Simulation summary

* TiN(100) (clean surface), reaction Mo(CO)6 → Mo(CO)5* + CO* at a full inhibitor layer of trimethoxy(propyl)silane (bound by Si(nPr)(OMe)3 → SiC5H13O2* + CH3O*; 1.7 per nm²), surface cell area 1.78 nm²: r2SCAN+rVV10 (remark: an unconfirmed saddle) length of the reacting Mo–C bond in the transition-state structure 2.28 Å, length of the reacting C–Ti bond in the transition-state structure 3.03 Å